Computed values

| Compound | Symmetry | System | Theory | Remark | Result |
|---|---|---|---|---|---|
| polar orthorhombic (Pca21) HfO2 with Dy on 12.5% of the cation sites and compensating vacancies on 3.12% of the O sites | - | stress-free, one quasi-random Hf28Dy4O62 cell, uniform polarization reversal through the tetragonal structure | GGA-PBEsol | not checked against measurements | switching barrier 38.0 meV per formula unit; energy of the reversed state relative to the start, with the dopants left in place 34.1 meV per formula unit; spontaneous polarization (half the charge switched along c) 37.9 μC/cm² |
| bare Co(0001) | - | C atom (in C2H5S; bonded to 3 H and C) of the adsorbed product of the step EtSH → SEt* + H* (EtSH dissociates at a bond to H), coverage 1.19 per nm² | r2SCAN ΔSCF on r2SCAN+rVV10 geometries | its lab check passed, but had no case like this; the product may have lower forms; the hole is probably overscreened in this small cell | core-level C 1s binding energy (from the Fermi level, calibrated to one measured line) 284.93 eV |
| non-crystalline In–Ga–Zn oxide with [In]:[Ga]:[Zn] = 3:1:2 | - | In atom (with a share of the trapped electrons; neighbours O at 2.17, 2.19 and 2.24 Å; nearest metal Zn at 3.09 Å; 2.58 Å from the defect) at interstitial H (charge -1; as a hydroxyl; nearest metals Ga at 2.4 Å, In at 2.6 Å, In at 2.7 Å, Zn at 3.3 Å and In at 3.6 Å) | r²SCAN | not checked against measurements; a learned potential made the glass; it may ionize in a larger cell; metals trap two of the electrons, and in HSE06 such forms are almost never as stable as charge +1; without the cell's charged background, about 0.2 eV higher per unit of positive charge; with the core hole its sign may differ | initial-state In 1s binding-energy shift (relative to its element's mean in the defect-free film) -0.17 eV; initial-state In 1s binding-energy shift (relative to the same atom without the defect) -0.63 eV |
| δ-Pd2Al3 | P-3m1 | - | r²SCAN | not checked against measurements | electron-phonon coupling constant λ 0.196; transport electron-phonon coupling constant λ_tr (along a) 0.205; transport electron-phonon coupling constant λ_tr (along c) 0.184; logarithmic average phonon energy ω_log 21.7 meV |
| Mg/O co-substituted wurtzite Al0.67Sc0.33N (2.08% of cation sites Mg, 2.08% of anion sites O) | - | fully relaxed, single Al31Sc16MgN47O SQS, single domain | GGA-PBEsol | the same calculation in r2SCAN+rVV10 missed its lab check | piezoelectric constant d33 34.9 pm/V; piezoelectric constant d31 -12.3 pm/V; piezoelectric constant d15 -2.5 pm/V; piezoelectric constant d33,f of a clamped film (along c) 16.18 pm/V |
| atomic H adsorbed on Ru(0001) precovered with 1.9 dmbd per nm² | - | 1.59 nm² cell, dmbd: 2,3-dimethylbutadiene | rev-vdW-DF2 | this method missed its lab check on clean surfaces | formation energy (against H2(g)) -0.63 eV |
| α-cristobalite SiO2(101) with 4.9 single silanols per nm² | - | reaction O-Hf(NEtMe)3* + HCOOH → O-Hf(NEtMe)2(O2CH)* + HNEtMe (co-reactant's ligand exchange; following O-H* + Hf(NEtMe)4 → O-Hf(NEtMe)3* + HNEtMe; the grafted Hf is bonded to one O and one OH of the surface), 1.63 nm² cell | RPBE//r2SCAN+rVV10 | r2SCAN+rVV10 missed its lab check on barriers; a higher saddle may lie on the way; a lower path may exist; the saddle may be that of another motion | activation barrier (from the adsorbed state) 0.34 eV; transition-state energy (relative to the separated reactants) 0.40 eV |
| Ge(110) with adsorbed H covering the rest of the surface | - | loss peak (mostly the symmetric Ge-H stretch of GeH3 bonded to Ge) in the infrared difference spectrum (after less before, reacting groups only, field normal to the surface, 20 cm-1 line width) of the step GeH3* → GeH* + H2(g) (at two bonded surface atoms (Ge-GeH3 and Ge-H)), A_cell = 1.4 nm² | r2SCAN+rVV10 | the product may have lower forms | harmonic wavenumber 2113 cm-1 |